{"formula": "gas-phase ligand-exchange reaction MoOCl3 + BH3 → MoH(O)Cl2 + BH2Cl", "xc": "ωB97M-V//ωB97X-D3(BJ)", "remark": "not checked against measurements", "molar reaction enthalpy Δ_rH at T = 298 K [kJ/mol]": -18.0, "ΔG_r at 1 bar and 100 °C [kJ/mol]": -23.1, "ΔG_r at 1 bar and 200 °C [kJ/mol]": -24.8, "ΔG_r at 1 bar and 300 °C [kJ/mol]": -26.6, "ΔG_r at 1 bar and 400 °C [kJ/mol]": -28.4}
{"formula": "gas-phase reaction Y(NiPr2)3 → Y(NHiPr)(NiPr2)2 + propene", "xc": "r2SCAN-D4//PBE0-D3(BJ)", "remark": "not checked against measurements", "ΔH(298 K) of reaction [kJ/mol]": 80.3}